Simulation summary

Within HSE06, a (11-20)-oriented surface of PbGeTeO<sub>6</sub> [P312] (5.1 Å thick) is found to have an average nearest-neighbor distance ⟨d<sub>NN</sub>⟩ of 1.851 Å, a slab thickness d between the centres of the outermost atoms of 4.156 Å and a shortest nearest-neighbor distance of 1.693 Å.

Within PBEsol, a (1 0 0)-oriented surface of CrCo<sub>5</sub> [C2/m] (11.0 Å thick) (remark: doubtful) is found to have an average nearest-neighbor distance ⟨d<sub>NN</sub>⟩ of 2.386 Å, a slab thickness d between the centres of the outermost atoms of 9.608 Å and a shortest nearest-neighbor distance of 2.350 Å.

A 2D sheet of InSb<sub>3</sub>S<sub>2</sub>Te<sub>4</sub> [P1] (layer number N = 1) was studied in rVV10, where its average nearest-neighbor distance ⟨d<sub>NN</sub>⟩ equals 2.740 Å, its thickness between the outermost atoms equals 7.661 Å, its unit-cell parameter a equals 4.251 Å and its unit cell dimension b equals 7.297 Å.

A (1 1 0)-oriented surface of HfTa<sub>4</sub>Ir<sub>5</sub> [P4/mmm] (6.1 Å thick) was studied in r2SCAN, where its average nearest-neighbor distance ⟨d<sub>NN</sub>⟩ equals 2.644 Å, its slab thickness d between the centres of the outermost atoms equals 5.019 Å and its shortest nearest-neighbor distance equals 2.591 Å.

Within r2SCAN, the (10-10) surface of La6AlTe2 [P-62m] (22.4 Å film) is found to have an average nearest-neighbor distance ⟨d<sub>NN</sub>⟩ of 3.238 Å, a slab thickness d between the centres of the outermost atoms of 20.65 Å and a shortest nearest-neighbor distance of 3.087 Å.

A (0 1 0)-oriented surface of PtNiGe<sub>2</sub> [P2<sub>1</sub>/m] (5.4 Å thick) was studied in r2SCAN, where its average nearest-neighbor distance ⟨d<sub>NN</sub>⟩ equals 2.354 Å, its slab thickness d between the centres of the outermost atoms equals 3.562 Å and its shortest nearest-neighbor distance equals 2.292 Å.

A (11-20)-oriented surface of PdGaO<sub>2</sub> [R-3m] (13.2 Å thick) was studied in r2SCAN, where its average nearest-neighbor distance ⟨d<sub>NN</sub>⟩ equals 1.951 Å, its slab thickness d between the centres of the outermost atoms equals 11.80 Å and its shortest nearest-neighbor distance equals 1.829 Å.

A (1 0 0)-oriented surface of TiIr<sub>2</sub> [Cmmm] (7.7 Å thick) was studied in r2SCAN, where its average nearest-neighbor distance ⟨d<sub>NN</sub>⟩ equals 2.626 Å, its slab thickness d between the centres of the outermost atoms equals 5.772 Å and its shortest nearest-neighbor distance equals 2.594 Å.

A (1 0 0)-oriented surface of Nb<sub>3</sub>Ru [Immm] (9.6 Å thick) was studied in r2SCAN, where its average nearest-neighbor distance ⟨d<sub>NN</sub>⟩ equals 2.635 Å, its slab thickness d between the centres of the outermost atoms equals 8.088 Å and its shortest nearest-neighbor distance equals 2.511 Å.

A 2D sheet of zirconium triselenide [P2<sub>1</sub>/m] (2-layer-thick film) was studied in r2SCAN+D3(BJ), where its average nearest-neighbor distance ⟨d<sub>NN</sub>⟩ equals 2.539 Å, its thickness between the outermost atoms equals 15.62 Å and its average layer-to-layer distance equals 9.410 Å.

Within HSE06, a (1 0 1)-oriented surface of scheelite-type calcium tungstate (14.2 Å thick) is found to have an average nearest-neighbor distance ⟨d<sub>NN</sub>⟩ of 1.875 Å, a slab thickness d between the centres of the outermost atoms of 13.34 Å and a shortest nearest-neighbor distance of 1.750 Å.

A (1 0 0)-oriented surface of SrCoSi [P4/nmm] (7.7 Å thick) was studied in r2SCAN, where its average nearest-neighbor distance ⟨d<sub>NN</sub>⟩ equals 2.467 Å, its slab thickness d between the centres of the outermost atoms equals 6.380 Å and its shortest nearest-neighbor distance equals 2.178 Å.

Within r2SCAN, a (1 1 0)-oriented surface of HfCoNiGa [F-43m] (4.2 Å thick) is found to have an average nearest-neighbor distance ⟨d<sub>NN</sub>⟩ of 2.476 Å, a slab thickness d between the centres of the outermost atoms of 2.315 Å and a shortest nearest-neighbor distance of 2.460 Å.

The (10-10) surface of Ca3IrAl3Si2 [P-62m] (5.9 Å film) was studied in r2SCAN, where its average nearest-neighbor distance ⟨d<sub>NN</sub>⟩ equals 2.751 Å, its slab thickness d between the centres of the outermost atoms equals 5.140 Å and its shortest nearest-neighbor distance equals 2.620 Å.

A (1 1 0)-oriented surface of MgCoZn<sub>12</sub> [C2/m] (11.7 Å thick) was studied in r2SCAN, where its average nearest-neighbor distance ⟨d<sub>NN</sub>⟩ equals 2.570 Å, its slab thickness d between the centres of the outermost atoms equals 10.58 Å and its shortest nearest-neighbor distance equals 2.522 Å.

Within r2SCAN, a (0 1 0)-oriented surface of MgSn<sub>5</sub>Te<sub>6</sub> [C2/m] (13.2 Å thick) is found to have an average nearest-neighbor distance ⟨d<sub>NN</sub>⟩ of 2.956 Å, a slab thickness d between the centres of the outermost atoms of 11.32 Å and a shortest nearest-neighbor distance of 2.845 Å.

Within r2SCAN, a (0 0 1)-oriented surface of V<sub>2</sub>NiSi<sub>2</sub> [C2/m] (7.6 Å thick) is found to have an average nearest-neighbor distance ⟨d<sub>NN</sub>⟩ of 2.315 Å, a slab thickness d between the centres of the outermost atoms of 6.261 Å and a shortest nearest-neighbor distance of 2.170 Å.

The (10-10) surface of ScAgGa [P-62m] (6.4 Å film) was studied in r2SCAN, where its average nearest-neighbor distance ⟨d<sub>NN</sub>⟩ equals 2.723 Å, its slab thickness d between the centres of the outermost atoms equals 4.753 Å and its shortest nearest-neighbor distance equals 2.661 Å.

Within r2SCAN, a (0 1 0)-oriented surface of CaNi<sub>2</sub>In<sub>2</sub> [C2/m] (9.9 Å thick) is found to have an average nearest-neighbor distance ⟨d<sub>NN</sub>⟩ of 2.556 Å, a slab thickness d between the centres of the outermost atoms of 8.194 Å and a shortest nearest-neighbor distance of 2.320 Å.

A (11-20)-oriented surface of Cd<sub>4</sub>ZnS<sub>5</sub> [R3m] (6.1 Å thick) was studied in HSE06, where its average nearest-neighbor distance ⟨d<sub>NN</sub>⟩ equals 2.428 Å, its slab thickness d between the centres of the outermost atoms equals 4.418 Å and its shortest nearest-neighbor distance equals 2.263 Å.

Within HSE06, a (0 1 0)-oriented surface of GaAlS<sub>2</sub>Se [Cm] (7.5 Å thick) is found to have an average nearest-neighbor distance ⟨d<sub>NN</sub>⟩ of 2.250 Å, a slab thickness d between the centres of the outermost atoms of 6.837 Å and a shortest nearest-neighbor distance of 2.165 Å.

A (1 0 0)-oriented surface of Fe<sub>8</sub>Pt [I4/mmm] (8.6 Å thick) was studied in PBEsol, where its average nearest-neighbor distance ⟨d<sub>NN</sub>⟩ equals 2.409 Å, its slab thickness d between the centres of the outermost atoms equals 7.079 Å and its shortest nearest-neighbor distance equals 2.354 Å.

Within HSE06, a (0 1 0)-oriented surface of BaSrCdPBi [Cmc2<sub>1</sub>] (17.0 Å thick) is found to have an average nearest-neighbor distance ⟨d<sub>NN</sub>⟩ of 2.890 Å, a slab thickness d between the centres of the outermost atoms of 15.86 Å and a shortest nearest-neighbor distance of 2.664 Å.

A (1 1 0)-oriented surface of Mg<sub>3</sub>Y<sub>4</sub>Ru<sub>2</sub> [P2/m] (10.2 Å thick) was studied in r2SCAN, where its average nearest-neighbor distance ⟨d<sub>NN</sub>⟩ equals 2.705 Å, its slab thickness d between the centres of the outermost atoms equals 9.393 Å and its shortest nearest-neighbor distance equals 2.438 Å.

A (1 0 0)-oriented surface of ZrIrP [Pnma] (13.0 Å thick) was studied in r2SCAN, where its average nearest-neighbor distance ⟨d<sub>NN</sub>⟩ equals 2.473 Å, its slab thickness d between the centres of the outermost atoms equals 12.59 Å and its shortest nearest-neighbor distance equals 2.289 Å.

Within r2SCAN, a (1 0 0)-oriented surface of KNaNbOF<sub>5</sub> [P4/nmm] (11.9 Å thick) is found to have an average nearest-neighbor distance ⟨d<sub>NN</sub>⟩ of 2.050 Å, a slab thickness d between the centres of the outermost atoms of 11.58 Å and a shortest nearest-neighbor distance of 1.724 Å.

Within r2SCAN, the (001) surface of Mg6Ga5Al [Immm] (19.2 Å film) is found to have an average nearest-neighbor distance ⟨d<sub>NN</sub>⟩ of 2.865 Å, a slab thickness d between the centres of the outermost atoms of 17.41 Å and a shortest nearest-neighbor distance of 2.819 Å.

A (1 0 0)-oriented surface of BaAgBi [P4/nmm] (7.5 Å thick) was studied in r2SCAN, where its average nearest-neighbor distance ⟨d<sub>NN</sub>⟩ equals 3.079 Å, its slab thickness d between the centres of the outermost atoms equals 5.408 Å and its shortest nearest-neighbor distance equals 2.860 Å.

Within r2SCAN, a (1 0 0)-oriented surface of ZrNbSn [I4/mmm] (8.0 Å thick) is found to have an average nearest-neighbor distance ⟨d<sub>NN</sub>⟩ of 2.868 Å, a slab thickness d between the centres of the outermost atoms of 6.792 Å and a shortest nearest-neighbor distance of 2.738 Å.

A (1 0 0)-oriented surface of LaNi<sub>2</sub>BiSb [P4/nmm] (6.8 Å thick) was studied in r2SCAN, where its average nearest-neighbor distance ⟨d<sub>NN</sub>⟩ equals 2.645 Å, its slab thickness d between the centres of the outermost atoms equals 5.268 Å and its shortest nearest-neighbor distance equals 2.434 Å.

Within r2SCAN, a (0 1 0)-oriented surface of WRuCu<sub>2</sub>Al<sub>6</sub> [Amm2] (4.3 Å thick) is found to have an average nearest-neighbor distance ⟨d<sub>NN</sub>⟩ of 2.509 Å, a slab thickness d between the centres of the outermost atoms of 3.349 Å and a shortest nearest-neighbor distance of 2.421 Å.

Within HSE06, the (110) surface of Ba4PbAt4 [C2/m] (9.6 Å film) is found to have an average nearest-neighbor distance ⟨d<sub>NN</sub>⟩ of 3.407 Å, a slab thickness d between the centres of the outermost atoms of 9.556 Å and a shortest nearest-neighbor distance of 3.226 Å.